First-principles data

P on Ga's site in wurtzite GaN in P63mc (charge +2) was studied in HSE06, where its distance from P to N (the 4 nearest N) equals 1.69 Å and its stretching force constant between P and N (the 4 nearest N) equals 12.8 eV/Å².